DFT results

Calculations on a W_{Al} center in alpha-alumina (in its lowest form at each charge) with HSE (remark: not checked against measurements) yield a relaxation volume (charge +2, Fermi level at the valence band top) of 9.4 Å³ and a relaxation volume (charge +2, Fermi level at the conduction band bottom) of 25.8 Å³.
Calculations on the Li_{Ga}–H_{i} center in monoclinic gallium oxide (in its lowest form at each charge) with r²SCAN (remark: not checked against measurements) yield a relaxation volume (charge -1, Fermi level at the valence band top) of 1.7 Å³, a relaxation volume (charge -1, Fermi level at the conduction band bottom) of -5.5 Å³, a slope of the formation energy with tensile biaxial strain in the (001) plane (charge -1, Fermi level at the valence band top) of -50 meV/% and a slope of the formation energy with tensile strain under uniaxial stress along [100] (charge -1, Fermi level at the valence band top) of -34 meV/%.
Calculations on the O_{N}–Y_{Al} center in 2H-aluminum nitride (in its lowest form at each charge) with r²SCAN (remark: not checked against measurements) yield a relaxation volume (charge -1, Fermi level at the valence band top) of 17.8 Å³, a relaxation volume (charge -1, Fermi level at the conduction band bottom) of 11.1 Å³, a slope of the formation energy with tensile biaxial strain in the (001) plane (charge -1, Fermi level at the valence band top) of -439 meV/%, a slope of the formation energy with tensile strain under uniaxial stress along [100] (charge -1, Fermi level at the valence band top, minimum over orientations) of -166 meV/% and a slope of the formation energy with tensile strain under uniaxial stress along [100] (charge -1, Fermi level at the valence band top, maximum over orientations) of -151 meV/%.
Calculations on interstitial H next to interstitial O in beta-Si3N4 (P63/m) (in its lowest form at each charge) with HSE (remark: not checked against measurements) yield a relaxation volume (charge +1, Fermi level at the valence band top) of 3.4 Å³, a relaxation volume (charge +1, Fermi level at the conduction band bottom) of 5.6 Å³, a slope of the formation energy with tensile biaxial strain in the (001) plane (charge +1, Fermi level at the valence band top) of -110 meV/%, a slope of the formation energy with tensile strain under uniaxial stress along [100] (charge +1, Fermi level at the valence band top, minimum over orientations) of -70 meV/% and a slope of the formation energy with tensile strain under uniaxial stress along [100] (charge +1, Fermi level at the valence band top, maximum over orientations) of -5 meV/%.
With r²SCAN, we obtain for the As_{Si}–O_{C} center in 4H-silicon carbide (in its lowest form at each charge) (remark: not checked against measurements) a relaxation volume (charge +2, Fermi level at the valence band top) of 3.6 Å³, a relaxation volume (charge +2, Fermi level at the conduction band bottom) of 4.3 Å³, a slope of the formation energy with tensile biaxial strain in the (001) plane (charge +2, Fermi level at the valence band top) of -209 meV/%, a slope of the formation energy with tensile strain under uniaxial stress along [100] (charge +2, Fermi level at the valence band top, minimum over orientations) of -122 meV/% and a slope of the formation energy with tensile strain under uniaxial stress along [100] (charge +2, Fermi level at the valence band top, maximum over orientations) of -8 meV/%.
Calculations on a P_{Si} center in orthorhombic dinickel silicide (#62) with r²SCAN yield a relaxation volume (192-site supercell) of 0.3 Å³, a distance from the defect atom to the nearest Ni atom of 2.22 Å, a displacement of the P defect atom from the center of its site of 0.10 Å and a Bader charge of the P defect atom of -0.35 e.
With DD-r2SCAN, we obtain for a S_{Si} center in silicon-I (in its lowest form at each charge) a relaxation volume (charge +1, Fermi level at the valence band top) of 0.0 Å³, a relaxation volume (charge +1, Fermi level at the conduction band bottom) of -2.7 Å³, a slope of the formation energy with tensile biaxial strain in the (001) plane (charge +1, Fermi level at the valence band top) of 0 meV/% and a slope of the formation energy with tensile strain under uniaxial stress along [110] (charge +1, Fermi level at the valence band top) of 0 meV/%.
Calculations on interstitial Ag in monoclinic HfO2 (P21/c) (in its lowest form at each charge) with DD-r2SCAN (remark: not checked against measurements) yield a relaxation volume (charge +3, Fermi level at the valence band top) of 11.3 Å³, a relaxation volume (charge +3, Fermi level at the conduction band bottom) of 15.1 Å³, a slope of the formation energy with tensile biaxial strain in the (001) plane (charge +3, Fermi level at the valence band top) of -213 meV/% and a slope of the formation energy with tensile strain under uniaxial stress along [100] (charge +3, Fermi level at the valence band top) of -35 meV/%.
Calculations on a Pd_{i} center in wurtzite gallium nitride (#186) (in the lowest form on its migration path) with GGA-PBEsol (remark: not checked against measurements) yield a relaxation volume (charge 0) of 20.4 Å³.
With r²SCAN, we obtain for interstitial F next to interstitial H in zinc-blende SiGe (F-43m) (an ordered alloy, in its lowest form at each charge) (remark: not checked against measurements) a relaxation volume (charge 0) of 17.5 Å³, a slope of the formation energy with tensile biaxial strain in the (001) plane (charge 0) of -120 meV/%, a slope of the formation energy with tensile strain under uniaxial stress along [110] (charge 0, minimum over orientations) of -67 meV/% and a slope of the formation energy with tensile strain under uniaxial stress along [110] (charge 0, maximum over orientations) of -49 meV/%.
Calculations on the Zr_{Mo}–Vac_{Mo} center in cubic molybdenum (#229) (in the lowest form on its migration path) with GGA-PBEsol (remark: this method missed its lab check) yield a relaxation volume of -1.1 Å³.
Calculations on Ni on Zr's site in monoclinic ZrO2 (P21/c) (in its lowest form at each charge) with DD-r2SCAN (remark: not checked against measurements) yield a relaxation volume (charge -2, Fermi level at the valence band top) of 2.6 Å³ and a relaxation volume (charge -2, Fermi level at the conduction band bottom) of 2.0 Å³.